Simulation summary

crystal  symmetry  system  functional  remark  result  measured
TeO2  P212121  -  SevenNet-0 (machine-learned potential)  -  formation energy from the elements -1.1 eV per atom  TeO2 (P41212): formation enthalpy = -77.3 kcal/mol (298 K)
ordered HgTe0.5S0.5  R-3m  -  LDA  -  density of electronic states g(E) within roughly 0.2 eV on either side of the Fermi level 0.434 states/eV per atom; mean Fermi velocity ⟨vF⟩ 6.416 10⁵ m/s; polycrystalline shear modulus in the Voigt-Reuss-Hill approximation 24.94 GPa; E_VRH 68.17 GPa; C12 64.84 GPa; C33 111.5 GPa  -
Ga2SeS  -  sheet  LDA  without LO-TO splitting  ω_max(Γ) 350 1/cm  -
spinel Sc2ZnO4  -  -2% biaxial strain in the (001) plane  PBEsol  -  D_calc 4.526 g/cm³; average nearest-neighbour interatomic distance 2.021 Å; minimum first-shell distance around Sc 2.080 Å; maximum distance from Sc to its first-shell neighbors 2.106 Å; strain along the (001) plane normal 2.005 %  -
Ga5InAsSb5  Pmm2  -  LDA  -  formation energy from the elements -0.2 eV per atom  -
GeSb2Se4  I-4m2  -  PBE  without LO-TO splitting  ω_max(Γ) 129 1/cm  -
ruthenium molybdenum nitride (RuMoN2)  P-3m1  -  MACE-MPA-0 (machine-learned potential)  -  cell volume per atom 10 Å³/atom  -
α-Ta2C  P-3m1  -1.5% biaxial strain in the (0001) plane  LDA  -  calculated energy gap 0.0 eV  unstrained Ta2C (P-3m1): band gap = 0 eV (a metal, no gap)
ordered CdS0.5Se0.5  P3m1  +1% biaxial strain in the (0001) plane, other dimensions held  PBEsol  -  hole effective mass (harmonic mean over directions) 0.210 m0; strain energy 1.996 meV atom⁻¹; mean biaxial stress (tension positive) 1.211 GPa  -
CoCu3  R-3m  -  AM05  -  formation energy from the elements 0.1 eV per atom  -
InSbSeTe2  -  atomically thin sheet  r2SCAN  -  average nearest-neighbour interatomic distance 2.934 Å; z_max − z_min of the atomic positions 6.786 Å; a-axis length 4.208 Å; mean distance d_avg of the 6 nearest atoms from the In site 2.931 Å  -
Cs2AgTaS4  Fddd  +3% uniaxial strain along [100], other dimensions held  PBEsol  -  average nearest-neighbour interatomic distance 2.646 Å; minimum first-shell distance around S 2.289 Å; maximum distance from S to its first-shell neighbors 2.543 Å  -